DFT results

| Crystal | Symmetry | System | Method | Result |
|---|---|---|---|---|
| B2 ruthenium monoaluminide | - | +1.5% biaxial strain parallel to (110), zero out-of-plane strain | hybrid DFT (HSE06) | DOS within ~0.2 eV of E_F 0.646 states/eV per atom; Fermi-surface average of v_F 6.562 10⁵ m/s; strain energy 9.508 meV per atom; mean in-plane normal stress in the tension-positive convention 7.403 GPa |
| LaCu2AsP | I4mm | - | SCAN | DOS within ~0.2 eV of E_F 0.314 states/eV per atom |
| RuCuIr2 | Fm-3m | - | DFT (LDA) | DOS within ~0.2 eV of E_F 1.608 states/eV per atom; Fermi-surface average of v_F 2.047 10⁵ m/s; spin polarisation near the Fermi level -2.27 %; maximum site-projected spin moment 0.387 μ_B |
| Sc6Al2CN | Fm-3m | uniaxial [111] strain of -1.2% | r2SCAN+rVV10 | DOS within ~0.2 eV of E_F 0.311 states/eV per atom; strain energy 1.782 meV per atom; applied uniaxial stress (σ > 0 for tension) -2.644 GPa |
| Mg2GaSi | Amm2 | - | DFT (PBEsol) | DOS within ~0.2 eV of E_F 0.230 states/eV per atom; Fermi-surface average of v_F 8.178 10⁵ m/s; modulus of rigidity (Hill average) 29.23 GPa; Hill Young's modulus E_H 75.45 GPa; isotropic Poisson ratio (VRH) 0.290; polycrystalline longitudinal sound velocity 5.571 km/s |
| Ta2PtCu3 | R-3m | cell parameters taken from Ta2PtAl3 | DFT (LDA) | DOS within ~0.2 eV of E_F 1.192 states/eV per atom |
| TiCu | P2_1/m | cell parameters taken from TiPt | hybrid DFT (HSE06) | DOS within ~0.2 eV of E_F 0.593 states/eV per atom; spin polarisation near the Fermi level -2.95 %; maximum site-projected spin moment 1.043 μ_B |
| Hf2PdCu3 | P4mm | - | DFT (PBEsol) | DOS within ~0.2 eV of E_F 0.443 states/eV per atom; intraband plasma frequency ω_p (isotropic average) 3.351 eV; ħω_p,ab 3.878 eV; intraband plasma frequency ω_p (E ∥ c) 1.900 eV; ρ_0λ averaged over transport directions 18.46 10⁻¹⁶ Ω m²; ρλ figure of merit for basal-plane transport 13.36 10⁻¹⁶ Ω m² |
| CuPd2Sn | Fm-3m | - | HISS+SOC | DOS within ~0.2 eV of E_F 0.286 states/eV per atom; Fermi-surface average of v_F 12.23 10⁵ m/s |
| Zn4Cu | I4/mmm | cell parameters taken from Pt4Cu | BEEF-vdW | DOS within ~0.2 eV of E_F 0.311 states/eV per atom |
| CaIr2SiPb | I4mm | - | DFT (PBEsol) | DOS within ~0.2 eV of E_F 0.310 states/eV per atom; modulus of rigidity (Hill average) 54.88 GPa; Hill Young's modulus E_H 139.9 GPa; elastic stiffness c11 195.2 GPa; elastic stiffness c12 86.09 GPa; elastic stiffness c13 66.72 GPa |
| KPtF6 | R-3 | - | HSE12 | DOS within ~0.2 eV of E_F 0.696 states/eV per atom |
| PtZn | P4/nmm | - | hybrid DFT (HSE06) | DOS within ~0.2 eV of E_F 0.299 states/eV per atom; Fermi-surface average of v_F 7.447 10⁵ m/s |
| TiTaCu2Ge4 | P4mm | - | hybrid DFT (HSE06) | DOS within ~0.2 eV of E_F 0.142 states/eV per atom |
| Cd4ZnSe5 | R-3m | cell parameters taken from Mg4ZnSe5 | OFR2 | DOS within ~0.2 eV of E_F 0.258 states/eV per atom |
| TiMoS2Te2 | P3m1 | shear strain of +3% between the [11-20] and [0001] directions | rev-vdW-DF2 | DOS within ~0.2 eV of E_F 0.377 states/eV per atom |